[PBEsol on HSE06 geometries] 3C-carborundum [#216], vanadium incorporated on the Si sublattice, 3C polytype, charge 0, spin 1/2, about D2d symmetry, nucleus: C with 4 Si at 1.88 to 1.89 Å, 4.75 Å from the atom with the most spin, mean of 4 alike (remark: not a gapped ground state in this method): ¹³C isotropic hyperfine parameter a_iso = 1.27 MHz, dipolar part of the ¹³C hyperfine interaction, (A∥ − A_iso)/2 = -0.08 MHz, spin-up minus spin-down electron count in the atom's Voronoi cell = -0.001 electrons
[r2SCAN on HSE06 geometries] C (carbon) [#227], nearest-neighbor Be_C–V_C pair, charge -1, spin 1/2, about Cs symmetry, nucleus: C with 3 C at 1.51 to 1.53 Å, 2.69 Å from the atom with the most spin, mean of 2 alike (remark: in a test radical the isotropic part was over 25% off the all-electron value): ¹³C isotropic hyperfine parameter a_iso = 94.4 MHz, dipolar part of the ¹³C hyperfine interaction, (A∥ − A_iso)/2 = 16.6 MHz